First-principles data

Q: What does PBEsol + Landauer transport give for the Σ5 (001) twist grain boundary in bcc W (remark: the same calculation in r2SCAN missed its lab check)?
A: The specific resistance is 1.88 fΩ m², the mean electron reflection probability is 64.5 % and the Landauer conductance per area is 0.3427 ×10¹⁵ S/m².

Task: estimate the LAK + Landauer transport result for the bcc Mo(110)/C (12.5 atoms/nm²)/bcc Mo(110) interface (from bottom to top, no twist between close-packed directions) (remark: the same calculation in r2SCAN missed its lab check on sharp joins of pure metals; an idealized interface; a lower structure may exist).
Answer: specific resistance 1.49 fΩ m², mean electron reflection probability 62.4 % and Landauer conductance per area 0.4195 ×10¹⁵ S/m²

Q: What does PBEsol + Landauer transport give for the (310) twinning boundary in the MnP-type phase of NiSi (remark: the same calculation in r2SCAN missed its lab check on pure metals' clean boundaries)?
A: The specific resistance is 0.965 fΩ m², the mean electron reflection probability is 37.8 % and the Landauer conductance per area is 0.3915 ×10¹⁵ S/m².

Task: estimate the r2SCAN + Landauer transport result for the fcc Cu(111) / melt-quenched Ta₂N (≈ 10 Å) / fcc Cu(111) trilayer (mean of 3 small samples, listed from the bottom up, close-packed rows parallel, the two leads twinned) (remark: this method missed its lab check on sharp joins of pure metals; a learned potential made the glass).
Answer: specific resistance 2.77 fΩ m²

Q: What does r2SCAN + Landauer transport give for the hcp Ru(0001) / fcc Rh(111) junction (listed from the bottom up, strained by up to 0.3%, each crystal's close-packed rows turned from the last one's by 22°) (remark: this method missed its lab check; an idealized interface; it has moments that may be an artifact)?
A: The specific resistance is 0.557 fΩ m², the mean electron reflection probability (incident from the lower Ru) is 45.2 %, the mean electron reflection probability (incident from the upper Rh) is 57.9 % and the Landauer conductance per area is 0.9257 ×10¹⁵ S/m².

Task: estimate the LAK + Landauer transport result for the a fault with a vector of about [0.67 -0.33 0.16], which began as the Al-rich antiphase boundary on (1 1 1) with displacement vector 1/2[1 -1 1] in CsCl-type IrAl (remark: the same calculation in r2SCAN missed its lab check on pure metals' clean boundaries; it slid to another displacement vector as it relaxed; may not be converged).
Answer: specific resistance 7.23 fΩ m², mean electron reflection probability 67.1 % and Landauer conductance per area 0.09285 ×10¹⁵ S/m²

Q: What does PBEsol + Landauer transport give for the fcc Cu(111) / Al3-terminated C15 Al2Ca(111) junction (listed from the bottom up, matched at 19:4 surface cells, strained by up to 1.2%, each crystal's close-packed rows turned from the last one's by 23°) (remark: the same calculation in r2SCAN missed its lab check on sharp joins of pure metals; an idealized interface; a layer is distorted or partly rebuilt)?
A: The specific resistance is 0.907 fΩ m², the mean electron reflection probability (incident from the lower Cu) is 58.0 %, the mean electron reflection probability (incident from the upper Al2Ca) is 26.4 % and the Landauer conductance per area is 0.4655 ×10¹⁵ S/m².

Task: estimate the r2SCAN + Landauer transport result for the Σ13 [001](320) symmetrical tilt grain boundary in fcc silver (remark: this method missed its lab check).
Answer: specific resistance 0.117 fΩ m², mean electron reflection probability 9.54 % and Landauer conductance per area 0.8138 ×10¹⁵ S/m²

Q: What does PBEsol + Landauer transport give for the Σ5 (310)[001] symmetric tilt grain boundary in bcc Nb (remark: the same calculation in r2SCAN missed its lab check)?
A: The specific resistance is 0.512 fΩ m², the mean electron reflection probability is 49.9 % and the Landauer conductance per area is 0.9739 ×10¹⁵ S/m².

Task: estimate the r2SCAN + Landauer transport result for hcp Ru asymmetric GB, 37°, (1̄ 1̄ 2 1)/(1̄ 1 0 0) (remark: this method missed its lab check).
Answer: specific resistance 0.859 fΩ m², mean electron reflection probability (incident from the (-1 -1 2 1) grain) 57.9 %, mean electron reflection probability (incident from the (-1 1 0 0) grain) 54.2 % and Landauer conductance per area 0.6527 ×10¹⁵ S/m²

Q: What does LAK + Landauer transport give for the Σ51 (551)[1-10] symmetric tilt grain boundary in fluorite NiSi2 (remark: the same calculation in r2SCAN missed its lab check on pure metals' clean boundaries)?
A: The specific resistance is 2.12 fΩ m², the mean electron reflection probability is 52.8 % and the Landauer conductance per area is 0.2494 ×10¹⁵ S/m².

Task: estimate the r2SCAN + Landauer transport result for the bcc Mo(110) / L12 Ni3Si(111) junction (stack given from the bottom upwards, 12:4 matched surface cells, coherency strain up to 2.5%, azimuthal misorientation 7° between successive crystals' close-packed rows) (remark: this method missed its lab check on sharp joins of pure metals; an idealized interface; it has moments that may be an artifact).
Answer: specific resistance 5.16 fΩ m², mean electron reflection probability (incident from the lower Mo) 88.1 %, mean electron reflection probability (incident from the upper Ni3Si) 54.7 % and Landauer conductance per area 0.1385 ×10¹⁵ S/m²

Q: What does LAK + Landauer transport give for the MnP-type NiSi(010) / hcp Ti(0001) junction (stack given from the bottom upwards, 1:4 matched surface cells, coherency strain up to 2.7%, azimuthal misorientation 13° between successive crystals' close-packed rows) (remark: the same calculation in r2SCAN missed its lab check on sharp joins of pure metals; an idealized interface; a lower structure may exist)?
A: The specific resistance is 6.54 fΩ m², the mean electron reflection probability (incident from the lower NiSi) is 79.1 %, the mean electron reflection probability (incident from the upper Ti) is 81.3 % and the Landauer conductance per area is 0.1225 ×10¹⁵ S/m².

Task: estimate the PBEsol + Landauer transport result for the Σ3 [11̄0] (11 11 1̄)/(115) asymmetric tilt boundary in fcc aluminum (remark: the same calculation in r2SCAN missed its lab check).
Answer: specific resistance 0.224 fΩ m², mean electron reflection probability (incident from the (11 11 -1) grain) 23.0 %, mean electron reflection probability (incident from the (115) grain) 27.0 % and Landauer conductance per area 1.115 ×10¹⁵ S/m²

Task: estimate the LAK + Landauer transport result for the interface between hcp Os(0001) and bcc Mo(110) (stack given from the bottom upwards, 15:14 matched surface cells, coherency strain up to 0.7%, azimuthal misorientation 11° between successive crystals' close-packed rows) (remark: the same calculation in r2SCAN missed its lab check; an idealized interface).
Answer: specific resistance 0.992 fΩ m², mean electron reflection probability (incident from the lower Os) 60.4 %, mean electron reflection probability (incident from the upper Mo) 50.3 % and Landauer conductance per area 0.5580 ×10¹⁵ S/m²

Task: estimate the PBEsol + Landauer transport result for the asymmetric 50.1° grain boundary (2 -3 0)/(-2 8 -7) (Σ39) in fluorite CoSi2 (remark: the same calculation in r2SCAN missed its lab check on pure metals' clean boundaries; a lower structure may exist).
Answer: specific resistance 1.95 fΩ m², mean electron reflection probability (incident from the (2 -3 0) grain) 61.1 %, mean electron reflection probability (incident from the (-2 8 -7) grain) 61.3 % and Landauer conductance per area 0.3143 ×10¹⁵ S/m²